DFT results

Calculations on a surface Pt atom (bonded to 9 Pt, and to C and W of the adsorbate; 0.1 Å above the adsorbate-free surface's top heavy atom) beside the adsorbed product of the step W(CO)6 → W(CO)5* + CO* on bare Pt(111) surface (adsorbed at a surface density of 0.94 × 10¹⁴ per cm²) with r²SCAN+rVV10 (remark: the program warned about the relaxation's electronic state; the product may have lower forms) yield a smallest bond length d(Pt–Pt) of 2.68 angstrom, a longest Pt–Pt bond length of 3.13 angstrom, a d(Pt–C_ads) of 2.20 angstrom and a d(Pt–W_ads) of 2.64 angstrom.